{"formula": "WMo2VS8", "sg": "Imm2", "case": "neutral S vacancy (Vac_S) (site 2 of 4), 24-atom cell, from the pure elements", "xc": "LDA", "remark": "doubtful: it includes the strain energy of another functional's geometry", "defect formation enthalpy ΔHf [eV]": 3.30}
{"formula": "SnSi4Ge5", "sg": "I-4m2", "case": "neutral interstitial F atom (F_i), 30-atom cell", "xc": "r²SCAN", "maximum displacement of a host atom from its unrelaxed position [Å]": 0.073}
{"formula": "In2SbBi", "sg": "P4mm", "xc": "rVV10", "remark": "doubtful: it includes the strain energy of another functional's geometry", "E_f [eV atom⁻¹]": 0.04}
{"formula": "MgCd3S2Te2", "sg": "R3m", "case": "(11-20) surface, 4.3 Å film", "xc": "r²SCAN", "E_vac − E_VBM [eV]": 6.00}
{"formula": "MoGeSi", "sg": "I4mm", "xc": "GGA-PBE", "near-Fermi-level density of states (DOS, window half-width ≈ 0.2 eV) [states/eV per atom]": 0.138, "GH [GPa]": 149.4, "VRH-averaged elastic modulus E [GPa]": 351.7, "elastic stiffness coefficient c11 [GPa]": 337.7, "elastic stiffness coefficient c12 [GPa]": 112.9, "elastic stiffness coefficient c13 [GPa]": 86.13}
{"formula": "PbO", "sg": "Pmn21", "case": "2D sheet, 1 layer", "xc": "rev-vdW-DF2", "remark": "doubtful", "lattice constant b [Å]": 3.554}
{"formula": "In3GaSe3S", "sg": "P3m1", "case": "P at the S position (PS), 1 in 4", "xc": "PBE+D3(BJ)", "remark": "doubtful: the moment doesn't fit the electron count, so bands are partly filled on this k-mesh", "cell spin magnetic moment [Bohr magnetons]": 0.556, "maximum local spin moment [Bohr magnetons]": 0.061}
{"formula": "CGeSi6", "sg": "P3m1", "case": "(11-20) facet, 7.4 Å film", "xc": "GGA-PBEsol", "E_vac − E_VBM [eV]": 4.87}